DFT results

* Ba2CdB6O12 [#148]: G0W0 with the Bethe-Salpeter equation (from r2SCAN) lowest direct exciton energy (G0W0+BSE) 6.93 eV, theoretical exciton binding energy included in the optical gap 0.99 eV
* K2MnS2 [#72]: HSE06 theoretical band gap 3.49 eV
* YAcS3 [#62]: r2SCAN+rVV10 net magnetic moment μ 0.00 μ_B/atom
* trivanadium heptoxide (V3O7) [#176]: r2SCAN formation enthalpy -2.49 eV/atom [experiment: V3O7 (C2/c): formation enthalpy -2327.9 kJ/mol (298 K)]
* δ-dinickel silicide: r2SCAN D_calc 7.56 g/cm³, E_coh per atom 5.19 eV/atom, DOS(E_F) 0.471 per eV per atom [experiment: density 7.4 g/cm³ (300 K)]
* K2BaTl6 [P63/m]: r2SCAN D_calc 7.87 g/cm³, E_coh per atom 2.06 eV/atom, DOS(E_F) 0.57 per eV per atom
* Ti4NiAl8 [Cmmm]: r2SCAN D_calc 3.82 g/cm³, E_hull (compound itself excluded from the hull) 48 meV/atom, E_coh per atom 4.47 eV/atom, DOS(E_F) 0.49 per eV per atom
* chalcopyrite zinc germanium phosphide: r2SCAN+rVV10 D_calc 4.21 g/cm³, E_hull (compound itself excluded from the hull) -46 meV/atom, E_coh per atom 3.49 eV/atom [experiment: density 4.17 g/cm³ (chalcopyrite)]
* YH2Cl [#63]: derived from G0W0 with the Bethe-Salpeter equation (from r2SCAN) theoretical absolute offset of the optical energy gap from 4.4 eV 0.45 eV
* tetrahedral lithium iron(III) oxide: r2SCAN+U atomic volume 11.0 A^3/atom
* Mn2OF3 [P-1]: r2SCAN+U formation enthalpy -2.59 eV/atom
* Ca2PF [#59], compare: mixture: BEEF-vdW BEEF-vdW formation energy -2.263 eV/atom, BEEF-vdW ensemble spread in E_form 0.206 eV/atom, spread in the energy relative to the mixture of competing phases 19 meV/atom, ensemble fraction with E < E(competing-phase mixture) 32 %
* CsMnTe2 [I-4m2]: r2SCAN net magnetic moment μ 1.00 μ_B/atom
* LiAcTl2 [#225]: r2SCAN formation enthalpy -0.39 eV/atom
* LiPbIF2 [P4mm]: r2SCAN+rVV10 D_calc 5.90 g/cm³, E_hull (compound itself excluded from the hull) 108 meV/atom, E_coh per atom 3.77 eV/atom
* Tl2TeSe4 [#12]: r2SCAN+rVV10 net magnetic moment μ 0.00 μ_B/atom
* KCu2Mg2V3O12 [#15]: r2SCAN current spin polarization P (maximized over direction) 0.0 %, largest altermagnetic band splitting 0.00 eV, average AM spin splitting 0.000 eV
* scandium oxide (Sc2O3) [#167]: PBE net magnetic moment μ 0.00 μ_B/atom
* cobalt metaborate (CoB2O4) [#15]: r2SCAN+U formation enthalpy -2.27 eV/atom
* Cs2PtI5 [#123]: r2SCAN+rVV10 net magnetic moment μ 0.00 μ_B/atom
* K2NiO3 [#63]: r2SCAN+U formation enthalpy -1.16 eV/atom
* Fe2Ga9 [#139]: r2SCAN highest magnetic moment on any atom 2.26 μ_B, saturation magnetisation μ_0M_s 0.00 T, Fermi-level spin polarization magnitude 0.0 %, lowest energy among non-FM spin configurations, referenced to FM -58 meV per magnetic atom
* NaAlP8 [#2]: r2SCAN+rVV10 formation enthalpy -0.24 eV/atom
* NaBeP [P-6m2]: LAK theoretical band gap 1.32 eV
* Co(OH)F [Pmn21]: r2SCAN altermagnetic (AM) stabilisation energy ΔE = min(E_non-AM) − min(E_AM) 8.5 meV per magnetic atom, average AM spin splitting 0.021 eV, largest altermagnetic band splitting 0.19 eV
* PbGe2O6 [P-31m]: PBEsol D_calc 7.59 g/cm³, DOS(E_F) 0.01 per eV per atom
* Na2Ga2SnS6 [#43]: r2SCAN+rVV10 theoretical band gap 2.28 eV [experiment: band gap 2.74 eV (α, orthorhombic)]
* bismuth pentafluoride (BiF5) [#87]: G₀W₀@HSE06 minimum direct G0W0 band gap (HSE06 starting point) 6.73 eV, minimum direct gap minus fundamental gap (G0W0 on HSE06) 0.32 eV
* BaGa2SnSe6 [#1]: r2SCAN+rVV10 formation enthalpy -0.99 eV/atom
* CoAlSb2Se6 [#26]: r2SCAN+rVV10 D_calc 5.85 g/cm³, E_hull (compound itself excluded from the hull) 26 meV/atom, E_coh per atom 3.51 eV/atom
* Lu2FeP2 [#224]: PBE highest magnetic moment on any atom 1.89 μ_B, saturation magnetisation μ_0M_s 0.24 T, Fermi-level spin polarization magnitude 51 %, lowest energy among non-FM spin configurations, referenced to FM 41 meV per magnetic atom
* manganese monochloride (MnCl) [#166]: r2SCAN+U+rVV10 D_calc 3.47 g/cm³, E_hull (compound itself excluded from the hull) 199 meV/atom